Computed values

Q: What does HSE06 (partly with r2SCAN force constants) + T-matrix and Boltzmann transport give for a Cr_i center in 3C-carborundum (charge state +1, 5 unpaired electrons, free-carrier scattering neglected, defect concentration 1 × 10²⁰ cm⁻³) (remark: the same calculation in r2SCAN missed its lab check on dopants that give free carriers; the defect's scattering is probably a little low; leaves out scattering by the defect's spin or reorientation; may not be converged in the phonon mesh)?
A: The lattice thermal conductivity at 200 K is 331 W/(m K), the lattice thermal conductivity at 400 K is 178 W/(m K) and the lattice thermal conductivity at 600 K is 127 W/(m K).